Calculated properties

formula, symmetry, case, method, remark, result
gaseous ReF, -, name: rhenium monofluoride, B2GP-PLYP-D3(BJ)//ωB97X-D3(BJ), a ground state's spin is unsure, electronic energy of the septet relative to the quintet 0.30 eV
"bare Si(100), with buckled dimers (p(2×2))", -, "C atom (bonded to H and 2 O, and to Si of the surface) of intact adsorbed HCOOH, coverage 0.85 per nm²", r2SCAN ΔSCF on r2SCAN+rVV10 geometries, "not checked against measurements; at best metastable, as a reacted form is lower", core-level C 1s binding-energy shift (relative to C bonded to H and 2 O in gaseous HCOOH) -4.28 eV; initial-state part of the C 1s shift (relative to C bonded to H and 2 O in gaseous HCOOH) -0.66 eV; final-state (screening) part of the C 1s shift (relative to C bonded to H and 2 O in gaseous HCOOH) -3.62 eV
fluorinated α-Al2O3(0001) (15.3 bridging F/nm²) with adsorbed NH, -, "coverage 0.73 per nm², intact", rev-vdW-DF2//r2SCAN+rVV10, "not checked against measurements; at best metastable, as a reacted form is lower in r2SCAN+rVV10", adsorption energy (negative if bound) -0.09 eV
an O vacancy near the interface of amorphous Al2O3 on amorphous InGa3Zn2O8, -, "1.7 Å into the amorphous InGa3Zn2O8 from interface 2, total charge 0, reaction: the O vacancy + H2 → 2 H on its cations", r2SCAN+rVV10 + transition-state theory with a kT/h prefactor, "one path at one site in one model; more than one step, with one saddle converged; not checked against measurements", log10 of the zero-point-corrected forward rate per second (at 125 °C) 0.6; log10 of the zero-point-corrected forward rate per second (at 400 °C) 5.9; log10 of the zero-point-corrected reverse rate per second (at 125 °C) -1.0; log10 of the zero-point-corrected reverse rate per second (at 400 °C) 4.9
substitutional F at the O site in amorphous InGaZnO4, -, "at an O site originally bonded to Ga at 1.89 Å, Zn at 2.07 Å, In at 2.13 Å, Zn at 2.15 Å, Fermi level at the conduction band minimum, against ½F2 and ½O2", r²SCAN, a learned potential made the glass; not checked against measurements; one site in one model, formation energy (charge +1) -1.15 eV
alpha-GaN, -, "oxygen substituting for nitrogen, charge +1, no free-carrier scattering, 1e20 defects/cm³, averaged over directions", HSE06 (partly with r2SCAN force constants) + T-matrix and Boltzmann transport, the same calculation in r2SCAN missed its lab check on dopants that give free carriers; the defect's scattering is probably a little low, lattice thermal conductivity at 200 K 319 W/(m K); lattice thermal conductivity at 400 K 141 W/(m K); lattice thermal conductivity at 600 K 91.7 W/(m K)
"aqueous oxidation of the Si-Si bond of SiH-Si at a corner of a ten-atom cage cut from silicon and capped with H, as on a (111) face (a cluster model of silicon) by H2O2", -, "3 further explicit waters, etchant at 1 mol/L, one-step oxidation", ωB97M-V/SMD//B3LYP-D4, this method missed its lab check, "Gibbs energy of the reactant complex relative to the separated reactants (25 °C) 29.7 kJ/mol; Gibbs energy of the transition state relative to the separated reactants (2 Si-O bonds form, Si-Si breaks and O-O breaks, 25 °C) 120.9 kJ/mol; Gibbs energy of the product complex relative to the separated reactants (25 °C) -438.7 kJ/mol"
gaseous SbCl2(OEt)⁺, -, "doublet, cation of: dichloro(ethoxo)antimony", ωB97X-D3(BJ), the ion is at best metastable, zero-point energy 1.887 eV
product complex of the gas-phase silylation Rh(acac)3 + SiH4 → Rh(SiH3)(acac)2 + Hacac, -, "singlet; Hacac: acetylacetone (enol), acac: acetylacetonate", r2SCAN-D4//ωB97X-D3(BJ), not checked against measurements, enthalpy at 298 K relative to the separated reactants -12.9 kJ/mol
amorphous SiO2 with 4.1 OH per nm², -, "reaction O-H* + SiMe3(NHSiMe3) → O-SiMe3* + SiMe3(NH2) (first ligand exchange), 1.45 nm² cell", RPBE//r2SCAN+rVV10, not checked against measurements; one patch of a glass that a learned potential made, "adsorption energy before reaction (negative if bound) 0.27 eV; reaction energy (from the separated reactants to the separated products) -0.63 eV; reaction energy (from the separated reactants to the separated products, at the best site found) -0.45 eV; reaction energy (from the separated reactants to the adsorbed products, before desorption) 0.04 eV; desorption energy of the gaseous product -0.67 eV"
4H-SiC, -, "vacancy-fluorine pair (V_C–F_C), in its lowest form at each charge", HSE, not checked against measurements, "relaxation volume (charge 0) 3.9 Å³; slope of the formation energy with tensile biaxial strain in the (001) plane (charge 0) -65 meV/%; slope of the formation energy with tensile strain under uniaxial stress along [100] (charge 0, minimum over orientations) -126 meV/%; slope of the formation energy with tensile strain under uniaxial stress along [100] (charge 0, maximum over orientations) 47 meV/%"
a free-standing (110) film of 4 cation layers cut from rutile (P42/mnm) SnO2, -, "2×1 cell, with 1 NH3 taken up on each face per 43 Å² cell", PBEsol on r2SCAN+rVV10 geometries, not checked against measurements; sensitive to the arrangement of H, magnitude of the difference between its faces' vacuum levels 0.00 eV
*CF2 → *CF + *F on Ru(0001) predosed with carbon to 3.9 atoms nm⁻², -, 1.02 nm² cell, rev-vdW-DF2, this method missed its lab check on clean surfaces' barriers; the search may have missed a lower arrangement of the layer, "activation barrier from the adsorbed reactant 0.22 eV; reverse activation barrier from the separately adsorbed products 0.83 eV; energy of the transition state less that on the clean surface, both relative to the gas 0.20 eV"
As2Se3, C2/m, "Cl on Se's site, on the 4i site with 3 As neighbours at a mean 2.62 Å, with the pure elements as reservoirs", HSE, not checked against measurements, formation energy with Fermi level in mid gap -0.64 eV; most stable charge with Fermi level in mid gap 1 e; formation energy with Fermi level at valence band top (charge +1) -1.15 eV; formation energy with Fermi level at valence band top (charge -1) 0.48 eV
a-HfO2 functionalized with OH at 6.7 groups/nm², -, "C atom (bonded to 3 H and Al; C-Al 1.95 Å) of intact adsorbed AlMe2Cl, coverage 0.84 per nm²", r2SCAN ΔSCF on r2SCAN+rVV10 geometries, "not checked against measurements; one small patch, and a learned potential made the glass", core-level C 1s binding-energy shift (relative to C bonded to 3 H and Al in gaseous AlMe2Cl) -2.46 eV; initial-state part of the C 1s shift (relative to C bonded to 3 H and Al in gaseous AlMe2Cl) -1.63 eV; final-state (screening) part of the C 1s shift (relative to C bonded to 3 H and Al in gaseous AlMe2Cl) -0.83 eV
Ta(CH3)3(NH3)Cl2 adsorbate on an ε-TaN(10-11) slab with N termination, -, -, optB88-vdW//rev-vdW-DF2, "the same calculation in rev-vdW-DF2 missed its lab check; some starts fell apart, so it may be short-lived", "formation energy (against Ta(s), CH4(g), HCl(g), NH3(g) and H2(g)) -3.61 eV"